Task: estimate the GGA-PBEsol result for Ti3Co3RuAl (C2221, orthorhombic) (strained +2.25% in shear between [100] and [010]).
Answer: average nearest-neighbor distance 2.499 Å, minimum first-shell distance around Co 2.465 Å and distance from Co to its farthest first-shell neighbor 3.005 Å

Task: estimate the HSE result for In4SnS4 (Pa-3) (on the lattice of In4SnSe4).
Answer: average nearest-neighbor distance 2.562 Å and ⟨dNN⟩ (S site, 3-fold coordination) 2.545 Å

Q: What does HSE give for ordered Ba0.5Ca0.5Mg2Sb2 (Cmmm, orthorhombic) (using the BaCaMg4Bi4 cell parameters)?
A: The average nearest-neighbor distance is 3.072 Å and the ⟨dNN⟩ (Sb site, 4-fold coordination) is 2.901 Å.

Task: estimate the HSE result for open-framework Si (Si24) (+1.6% [001] uniaxial strain, lateral dimensions fixed).
Answer: average nearest-neighbor distance 2.344 Å, minimum first-shell distance around Si 2.338 Å and distance from Si to its farthest first-shell neighbor 2.386 Å

Q: What does r²SCAN give for Ca2Au3Ga (R-3m) (on the lattice of Ca2Pd3Ga)?
A: The average nearest-neighbor distance is 2.754 Å and the ⟨dNN⟩ (Au site, 12-fold coordination) is 2.948 Å.

Task: estimate the HSE result for ordered Hg0.125Cd0.375Zn0.5Te (R3m, rhombohedral) (strained +2.4% in shear between [0001] and [1-100]).
Answer: average nearest-neighbor distance 2.704 Å, minimum first-shell distance around Zn 2.656 Å and distance from Zn to its farthest first-shell neighbor 2.721 Å

Task: estimate the r²SCAN result for Au9CuNi2 (Cmmm, orthorhombic) (using the Au9CuAg2 cell parameters).
Answer: average nearest-neighbor distance 2.744 Å and ⟨dNN⟩ (Ni site, 12-fold coordination) 2.768 Å

Q: What does r²SCAN give for Sc4SbTe4 (C2/m) (+2% uniaxial strain along [001], other dimensions held)?
A: The average nearest-neighbor distance is 2.927 Å, the minimum first-shell distance around Te is 2.916 Å and the distance from Te to its farthest first-shell neighbor is 2.988 Å.